First-principles data

compound	space group	case	method	remark	result
Cu3SbSe4	I-42m	dilute Al solute	r2SCAN	it replaces Sb; with a chemical potential of -0.5 eV for the replaced atom	solution enthalpy referenced to the pure solute element -2.64 eV
dmitryivanovite (CaAl2O4)	-	La-on-Ca substitution, 4e site (0.0, 0.21, 0.13)	r²SCAN with HSE06 band edges	further charges may be stable	number of unpaired electrons in the +1 charge state 0.00; number of unpaired electrons in the 0 charge state 1